compound, case, functional, remark, "energy of the transition state less that on the clean surface, both relative to the gas [eV]"
(CH3)3CNH2* dissociation to CH3C(CH2)(CH3)NH2* and H* on the Mo(110) surface at a Cp precoverage of 2.3 nm⁻², 1.75 nm² cell, RPBE//rev-vdW-DF2, the clean surface's cell may differ in width, 0.93
the reaction Rh(EtCp)(cod)* → Rh(cod)* + (EtCp)* on Rh(211) precovered with 7.9 O per nm², "1.78 nm² cell, cod: 1,5-cyclooctadiene", r2SCAN+rVV10//rev-vdW-DF2, the same calculation in rev-vdW-DF2 missed its lab check on clean surfaces' barriers; the slab's lower magnetic state isn't used; it binds differently on the clean surface, 2.46
reaction AlH3(N(CH3)3)* → AlH3* + N(CH3)3* on Al/Ni-terminated NiAl(110) precovered with 2.4 dmap per nm², "1.64 nm² cell, dmap: 1-dimethylamino-2-propoxide", optB88-vdW//rev-vdW-DF2, "the same calculation in rev-vdW-DF2 missed its lab check on clean surfaces' barriers; the layer has a lower arrangement that the search missed; the barrier may be far too high, as the path may not begin at the reactant's lowest pose; the clean surface's cell may differ in width; the clean surface's value is doubtful", 0.21
reaction Ta(N(CH3)2)2* → Ta(N(CH3)2)* + N(CH3)2* on Al-terminated Al3Ta(110) precovered with 17.2 Al per nm², 1.4 nm² cell, r2SCAN+rVV10//rev-vdW-DF2, "the same calculation in rev-vdW-DF2 missed its lab check on clean surfaces' barriers; a lower path, on which other bonds change too, may exist; the clean surface was searched harder than the layer", 0.03
reaction Ir(CH2CHCHCH2)(Cp)* → Ir(CH2CHCHCH2)* + (Cp)* on Ir(211) precovered with 7.7 O per nm², 1.82 nm² cell, RPBE//rev-vdW-DF2, "the barrier may be too high, as the path starts above the reactants' lowest state; the clean surface was searched harder than the layer; DFT didn't follow the whole path; the clean surface's value is doubtful", 5.10
surface reaction HCHO(ads) → HCO(ads) + H(ads) on Ru(0001) precovered with 1.9 ethylcyclopentadienyl groups per nm², 1.59 nm² cell, rev-vdW-DF2, this method missed its lab check on clean surfaces' barriers; the clean surface's cell may differ in width, -0.02
reaction Ti(N(CH3)2)4* → Ti(N(CH3)2)3* + N(CH3)2* on Si-terminated C54-TiSi2(111) precovered with 7.7 CH3 per nm², 1.82 nm² cell, r2SCAN+rVV10//rev-vdW-DF2, "the same calculation in rev-vdW-DF2 missed its lab check on clean surfaces' barriers; the barrier may be too high, as the path starts above the reactants' lowest state; the surface itself rearranges; the layer rearranges into a higher form than its reference, and a lower one may exist; the clean surface was searched harder than the layer; it binds differently on the clean surface", 3.40
SiH3Cl* dissociating to SiH3* + Cl* on Co/Si-terminated CoSi(100) at 0.6 iPr-dad/nm², "1.56 nm² cell, iPr-dad: 1,4-diisopropyl-1,4-diazabutadiene", r2SCAN+rVV10//rev-vdW-DF2, the same calculation in rev-vdW-DF2 missed its lab check on clean surfaces' barriers; the slab's lower magnetic state isn't used; the clean surface's value is doubtful; the clean surface's cell may differ in width, -0.27
reaction TaI5* + Si* -> TaI4* + SiI* on silicon-terminated TaSi2(10-12) precovered with 11.8 Si/nm², 1.53 nm² cell, r2SCAN+rVV10//rev-vdW-DF2, "the same calculation in rev-vdW-DF2 missed its lab check on clean surfaces' barriers; the barrier may be too high, as the path starts above the reactants' lowest state; the surface itself rearranges; the clean surface was searched harder than the layer", 0.69
reaction WO2Cl2* → WO2Cl* + Cl* on Si-terminated tetragonal WSi2(112) precovered with 4.0 N(CH3)2 per nm², 1.24 nm² cell, RPBE//rev-vdW-DF2, "the saddle has no imaginary mode on a rigid slab; the surface itself rearranges; the layer rearranges into a higher form than its reference, and a lower one may exist", 2.99
reaction Si3H8* → SiH3SiH2SiH2* + H* on Si-terminated tetragonal MoSi2(112) precovered with 9.7 CO per nm², 1.24 nm² cell, RPBE//rev-vdW-DF2, "the layer has a lower arrangement that the search missed; the surface itself rearranges; counts from the reactant's rearranged layer; the top may be too high, as its layer is in a higher form than the reactant's; may include a further rebuilding of the surface; it binds differently on the clean surface; the top lies below the separated reactants or products", 1.32
the reaction Pt(CH3)3(Cp)* → Pt(cyclo[CCHCHCHCH])(CH3)3* + H* on Si-terminated PtSi(011) (axes b < a < c) precovered with 3.8 N(CH3)2 per nm², 1.58 nm² cell, rev-vdW-DF2, this method missed its lab check on clean surfaces' barriers; it binds differently on the clean surface, 0.71
reaction Co(Me-amd)2* + H* → Co(Me-amd)* + HMe-amd* on Si-terminated CoSi2(111) precovered with 8.1 H per nm², "1.49 nm² cell, HMe-amd: N,N'-dimethylacetamidine, Me-amd: N,N'-dimethylacetamidinate", RPBE//rev-vdW-DF2, the layer has a lower arrangement that the search missed; the clean surface's cell may differ in width, 0.47
elementary step Si2H6* → SiH3SiH2* + H* on the Si termination of NiSi2(111) at 15.6 nm⁻² Ni precoverage, 1.15 nm² cell, optB88-vdW//rev-vdW-DF2, the same calculation in rev-vdW-DF2 missed its lab check on clean surfaces' barriers; the surface itself rearranges; it binds differently on the clean surface, -1.72
surface reaction OH(a) → H(a) + O(a) over Si-terminated Mo3Si(110) precovered by O at 11.8 per nm², 1.35 nm² cell, rev-vdW-DF2, "this method missed its lab check on clean surfaces' barriers; the layer has a lower arrangement that the search missed; the surface itself rearranges; the layer rearranges into a higher form than its reference, and a lower one may exist", -0.05
dissociation of adsorbed AlH(CH3)2 into adsorbed Al(CH3)2 and H on Al/Ir-terminated IrAl(110) at a preadsorbed Ir coverage of 15.6 nm⁻², 1.02 nm² cell, rev-vdW-DF2, this method missed its lab check on clean surfaces' barriers; the clean surface was searched harder than the layer; the clean surface's value is doubtful, -0.37
the reaction CuI* + H* → Cu* + HI* on Al-terminated θ-CuAl2(001) precovered with 19.2 H per nm², 1.46 nm² cell, optB88-vdW//rev-vdW-DF2, "the same calculation in rev-vdW-DF2 missed its lab check on clean surfaces' barriers; the layer rearranges into a higher form than its reference, and a lower one may exist; the path's real top is probably higher; only an estimate, as no saddle converged; the clean surface's value is doubtful", -0.17